At the r²SCAN+SOC level, a (100)-oriented tetragonal CaPt2GeSi surface (space group No. 129) (12.7 Å slab) shows a DOS within ~0.2 eV of EF of 0.336 states/eV per atom. According to DFT (PBEsol), La2Pt3HgSn4 (space group P-4m2) has a DOS within ~0.4 eV of EF of 0.395 states/eV per atom. According to DFT-LDA, a (001)-oriented tetragonal Hf2Sb surface (space group No. 139) (9.4 Å slab) (remark: doubtful: it includes the strain energy of another functional's geometry) has an E_surf of 2.56 J m⁻². According to DFT (PBEsol), trigonal Ta3W4Mo2 (space group No. 164) has a ΔEf of -0.08 eV/atom. At the DFT (PBEsol) level, a neutral Cu interstitial in US2O9 (space group P-1) (24-atom cell) shows a total spin moment per cell of 1 Bohr magnetons and a highest spin magnetic moment among all atomic sites of 0.357 Bohr magnetons. At the rev-vdW-DF2 level, monoclinic Pd5Ag2 (space group No. 15) shows a DOS within ~0.4 eV of EF of 1.326 states/eV per atom. According to DFT (PBEsol), the (11-20) surface of TaNb2VN4 (space group P3m1) (7.2 Å film) (remark: doubtful) has a net magnetic moment μ of 0.04 μB/atom. At the r2SCAN meta-GGA level, a neutral gold-site vacancy (VAu) in monoclinic Y4AuAsSe2 (space group No. 10) (32-atom simulation cell, with respect to the elemental phases) shows an E_f of 1.86 eV. At the r2SCAN meta-GGA level, monoclinic Nb6AsPS12 (space group No. 6) (remark: doubtful: the cell and its end members may not have kept one structure) shows a ΔH_mix relative to Nb3AsS6 (P21/m) and Nb3PS6 (P21/m) of 0.191 meV/atom. At the r2SCAN meta-GGA level, a neutral tungsten-site vacancy (v_W) (site 4 of 4) in tetragonal V5W11 (space group No. 123) (V-rich environment, 32 atoms per supercell) shows an E_f of 4.13 eV. According to DFT (PBEsol), tetragonal Co2Pt2Ni3 (space group No. 139) has a net magnetic moment μ of 0.84 μB/atom. According to mBEEF, monoclinic CsKCdPbO4 (space group No. 10) has a ΔEf of -1.26 eV/atom. According to DFT-LDA, the (10-10) surface of Mg3Y3IrPt2 (space group P-62m) (12.6 Å film) (remark: doubtful: it includes the strain energy of another functional's geometry) has an E_surf of 1.51 J m⁻². According to HSE06 hybrid DFT, a (100)-oriented tetragonal Rb2HgGeSe4 surface (space group No. 82) (15.5 Å slab) has an E_surf of 0.14 J m⁻². At the PBEsol+U level, Fe substituting for Al in WAlO4 (space group C2/m) (1 in 8) shows a total spin moment per cell of 3 Bohr magnetons and a highest spin magnetic moment among all atomic sites of 3.389 Bohr magnetons. At the AM05 level, a neutral silicon-site vacancy (VSi) in a sheet of Hf2SiAsTe2 (simulation box of 54 atoms) (remark: doubtful) shows a DOS within ~0.4 eV of EF of 0.236 states/eV per atom.